Simulation summary

Crystal; Space group; System; Theory; Remark; Result
SrAgGe₃(100); I4mm; 9.1 Å thin film; MS-B86bl; doubtful; density of states within about 0.2 eV of the Fermi level 0.268 states/eV per atom
FeCo₄Pt; -; (10-10)-oriented film, approximately 10 Å thick, with Mn on the outermost Co sites; DFT (PBEsol); -; "density of states within about 0.2 eV of the Fermi level 0.944 states/eV per atom; spin polarisation near the Fermi level -33.98 %; largest spin moment on one atom 3.498 μB"
MgTi(101); P4/nmm; 8.2 Å thin film; r2SCAN+rVV10; -; density of states within about 0.2 eV of the Fermi level 0.874 states/eV per atom
Hf₅RuRh₄; -; (110)-oriented film, approximately 9 Å thick, with Co on the outermost Rh sites; hybrid DFT (HSE06); -; density of states within about 0.2 eV of the Fermi level 0.377 states/eV per atom
Ir2PdNi; R-3m; (11-20) surface, 4.0 Å film; DFT (r2SCAN); -; density of states within about 0.2 eV of the Fermi level 1.644 states/eV per atom
CoSn4; I41/acd; (110) surface, 8.7 Å film; DFT (r2SCAN); -; density of states within about 0.2 eV of the Fermi level 0.444 states/eV per atom
TiCrIrZn; F-43m; -; DFT (PBEsol); -; "density of states within about 0.2 eV of the Fermi level 0.263 states/eV per atom; mean Fermi velocity 2.295 10⁵ m/s; spin polarisation near the Fermi level -69.54 %; shear modulus (Hill average) 92.62 GPa; Young's modulus (Hill average) 239.9 GPa; elastic constant C11 268.0 GPa"
ordered InAs₀.₂₅Sb₀.₇₅(010); C2/m; 8.3 Å thin film; DFT (LDA); -; density of states within about 0.2 eV of the Fermi level 0.552 states/eV per atom
RhGa₄(110); P-42₁c; 10.5 Å thin film; BLYP; -; density of states within about 0.2 eV of the Fermi level 0.308 states/eV per atom
TiRu₃RhAl₃(110); P4mm; 4.2 Å thin film; hybrid DFT (HSE06); -; density of states within about 0.2 eV of the Fermi level 0.483 states/eV per atom
Ag₃O₄(010); P2₁/c; 13.8 Å thin film; DFT (PBEsol); -; density of states within about 0.2 eV of the Fermi level 0.572 states/eV per atom
CrCo₃; -; (0001)-oriented film, approximately 8 Å thick, with Fe on the outermost Co sites; DFT (r2SCAN); doubtful: the cells may be in different spin or electronic states, so their differences needn't come from the stated change; "density of states within about 0.2 eV of the Fermi level 0.599 states/eV per atom; spin polarisation near the Fermi level -66.30 %; largest spin moment on one atom 3.141 μB"
MgPtAs; F-43m; -; hybrid DFT (HSE06); -; "density of states within about 0.2 eV of the Fermi level 0.364 states/eV per atom; mean Fermi velocity 8.354 10⁵ m/s"
Cu₈Si(100); I4/mmm; 3.8 Å thin film; hybrid DFT (HSE06); -; density of states within about 0.2 eV of the Fermi level 0.270 states/eV per atom
La₃PdGe₃; Imm2; -; DFT (r2SCAN); -; density of states within about 0.2 eV of the Fermi level 0.733 states/eV per atom
V5Mo4; I4/mmm; (110) surface, 12.9 Å film; r2SCAN+D3(BJ)-ATM; -; density of states within about 0.2 eV of the Fermi level 0.901 states/eV per atom
Sc2Au3In; P-3m1; (10-10) surface, 8.2 Å film; hybrid DFT (HSE06); -; density of states within about 0.2 eV of the Fermi level 0.383 states/eV per atom
Sc2Ag2C; R-3m; (11-20) surface, 9.7 Å film; hybrid DFT (HSE06); -; density of states within about 0.2 eV of the Fermi level 0.390 states/eV per atom
Cs₄CaF₅(001); I4/m; 4.5 Å thin film; r2SCAN+SOC; doubtful; density of states within about 0.2 eV of the Fermi level 0.308 states/eV per atom
ordered Ba₀.₅Sr₁.₅Zn(110); P4mm; 11.1 Å thin film; HISS; doubtful; density of states within about 0.2 eV of the Fermi level 0.945 states/eV per atom
Y₂SbTe(110); P4/mmm; 15.3 Å thin film; r2SCAN+SOC; doubtful; density of states within about 0.2 eV of the Fermi level 0.413 states/eV per atom
ScTi₄Ir₅(101); P4/mmm; 8.7 Å thin film; DFT (r2SCAN); doubtful; density of states within about 0.2 eV of the Fermi level 0.638 states/eV per atom
ThAu₂In; -; (110)-oriented film, approximately 12 Å thick, with Ag on the outermost Au sites; DFT (r2SCAN); -; density of states within about 0.2 eV of the Fermi level 0.507 states/eV per atom
Sc2Au3Ag; P4mm; (110) surface, 7.4 Å film; hybrid DFT (HSE06); -; density of states within about 0.2 eV of the Fermi level 0.521 states/eV per atom